DFT results

Pd4GeSe8 (#166) / DFT-r2SCAN / reflectivity at 450 nm 48 % / reflectivity at 550 nm 58 % / reflectivity at 633 nm 58 % / reflectivity at 650 nm 58 %